DFT results

NaFePb2O6 in R3
functional: PBEsol
mean density of states in a window of roughly ±0.2 eV centred on E_F: 0.415 states/eV per atom
spin polarisation near the Fermi level: -54.87 %
highest spin magnetic moment among all atomic sites: 1.504 μ_B

Mn2CoGa in F-43m
functional: OFR2
remark: doubtful: the run may have ended in a false, metastable or unconverged electronic or spin state
mean density of states in a window of roughly ±0.2 eV centred on E_F: 0.764 states/eV per atom
average v_F: 2.937 10⁵ m/s
spin polarisation near the Fermi level: -33.63 %
highest spin magnetic moment among all atomic sites: 3.422 μ_B

ZrPdSi in P-62m
functional: vdW-DF3-opt2
mean density of states in a window of roughly ±0.2 eV centred on E_F: 0.441 states/eV per atom

fluorite-type LuH2, [001]–[110] shear strain: +4.5%
functional: vdW-DF2
mean density of states in a window of roughly ±0.2 eV centred on E_F: 0.214 states/eV per atom
average v_F: 6.657 10⁵ m/s
direction-averaged Drude plasma frequency: 4.819 eV
direction-averaged ρλ: 14.50 10⁻¹⁶ Ω m²
E_strained − E_unstrained: 4.838 meV per atom
shear stress σ_s: 3.128 GPa

Pt2CuIn in Pmmm
functional: SCAN+rVV10
mean density of states in a window of roughly ±0.2 eV centred on E_F: 0.258 states/eV per atom
average v_F: 9.166 10⁵ m/s
relative energy E_rel (reference: I4/mmm structure): 45.63 meV per atom

PdSe2F in C2221, +1% uniaxial strain along [100]
functional: r2SCAN
mean density of states in a window of roughly ±0.2 eV centred on E_F: 0.483 states/eV per atom
E_strained − E_unstrained: 0.213 meV per atom
uniaxial normal stress (compression negative): 0.401 GPa

In2AlGaN2Sb2 in Pm
functional: r2SCAN
mean density of states in a window of roughly ±0.2 eV centred on E_F: 0.166 states/eV per atom

VOs in Pm-3m
functional: r2SCAN
mean density of states in a window of roughly ±0.2 eV centred on E_F: 1.277 states/eV per atom
average v_F: 3.898 10⁵ m/s

Sc2Ga in I4/mmm
functional: LDA
mean density of states in a window of roughly ±0.2 eV centred on E_F: 0.974 states/eV per atom
average v_F: 2.435 10⁵ m/s

Hf2PdSi2 in Immm
functional: PBEsol
mean density of states in a window of roughly ±0.2 eV centred on E_F: 0.537 states/eV per atom
Hill-averaged shear modulus G_H: 100.6 GPa
modulus of elasticity (Hill average): 252.8 GPa
Poisson's ratio (Voigt–Reuss–Hill average): 0.256
longitudinal wave speed c_L in a polycrystal: 5.374 km/s
shear sound speed (polycrystalline): 3.076 km/s

Ca2FeCo3Si2P2 in C2, -2.4% isotropic strain within the (001) plane
functional: mTASK
mean density of states in a window of roughly ±0.2 eV centred on E_F: 0.404 states/eV per atom

Zr5Co in P4/mmm, [100]–[001] shear strain: +1.5%
functional: WC
mean density of states in a window of roughly ±0.2 eV centred on E_F: 1.095 states/eV per atom
E_strained − E_unstrained: 0.699 meV per atom
shear stress σ_s: 0.728 GPa

Cu2STe in R3m
functional: BEEF-vdW
mean density of states in a window of roughly ±0.2 eV centred on E_F: 0.800 states/eV per atom

TaHfMoS6 in P3m1, cell parameters taken from TaTiMoS6
functional: rVV10
mean density of states in a window of roughly ±0.2 eV centred on E_F: 0.360 states/eV per atom

Ti2W in I4/mmm, -1.5% isotropic strain within the (001) plane
functional: LDA
mean density of states in a window of roughly ±0.2 eV centred on E_F: 1.661 states/eV per atom
average v_F: 2.719 10⁵ m/s

Ta4Nb3 in R-3m
functional: HSE06
mean density of states in a window of roughly ±0.2 eV centred on E_F: 1.123 states/eV per atom